DFT results

PET-OMat-S (machine-learned potential) gives the (001) surface of gamma-TiCu in P4/nmm (11.7 Å film) a surface formation energy of 2.38 J m⁻².

RPBE predicts that the (010) face of Co-Fe compound CoFe in #65 (12.1 Å thick film) (remark: doubtful: it includes the strain energy of another functional's geometry) has a surface formation energy of 2.26 J m⁻².

r2SCAN predicts that CuAu-ordered AlGaN2 in P-4m2 has an excess enthalpy over a mechanical mixture of F-43m GaN and F-43m AlN of 0.542 meV per atom.

PBE gives the indium gallium aluminum phosphide InGa5Al2P8 in #82 an atomic volume of 21.9 Å^3/atom.

r2SCAN gives ordered SrSe0.75S0.25 in #221 a mh* (harmonic average over directions) of 0.481 mₑ and an excess enthalpy over a mechanical mixture of Fm-3m SrSe and Fm-3m SrS of 10.20 meV per atom.

r2SCAN gives a neutral N vacancy (V_N) in molybdenum tungsten nitride MoW2N3 in #155 (relative to the pure elements, supercell of 24 atoms) a formation enthalpy of -0.03 eV.

PBE predicts that an Al-for-Si substitution (Al_Si) (site 1 of 5) in SnSi5C3Ge3 in #156 (x_Al = 20%) has a density of electronic states g(E) within roughly 0.4 eV on either side of the Fermi level of 0.162 states/eV per atom.

LDA gives Mg2Zn2CdO5 in Cm an electron band mass of 0.20 mₑ.

r2SCAN predicts that a (110) film of Li (about 10 Å thick, with Pb for the outermost Li) has a work function of 4.14 eV.

PBE predicts that a Nb-for-Sn substitution (Nb_Sn) in titanium tin sulfide TiSn3S8 in #166 (site fraction 1/12) has an a-axis length of 7.458 angstrom, a c of 17.57 angstrom, an average distance from the dopant site to its 6 nearest neighbors of 2.496 angstrom and a relative change in volume per atom of -0.130 %.

PBE predicts that the (11-20) face of tantalum chromium carbide TaCrC2 in #187 (7.2 Å thick film) (remark: doubtful) has a ⟨dNN⟩ of 2.010 angstrom, a height difference between the highest and lowest nuclei in the film of 5.948 angstrom and a shortest nearest-neighbor distance of 1.976 angstrom.

HSE06@PBE gives the (11-20) face of indium gallium aluminum arsenide InGaAlAs3 in #156 (8.2 Å thick film) a calculated minimum direct band gap of 1.900 eV.

PBE gives Mg substituting for Al (site 5 of 5) in InAl5N6 in Cm (1 in 15) a total magnetic moment per cell of 0.924 Bohr magnetons and a highest spin magnetic moment among all atomic sites of 0.106 Bohr magnetons.

PBEsol gives the (11-20) face of Ag-Al compound AgAl in #187 (7.4 Å thick film) (remark: doubtful: it includes the strain energy of another functional's geometry) a surface formation energy of 1.02 J m⁻².

PET-OMat-S (machine-learned potential) gives the (110) face of Mn-Co-Ni compound Mn2CoNi in #123 (8.1 Å thick film) a surface formation energy of 2.10 J m⁻².

LDA (VWN) gives a 2D sheet of copper selenide CuSe in #129 (3 layers thick) a density of electronic states g(E) within roughly 0.2 eV on either side of the Fermi level of 0.673 states/eV per atom.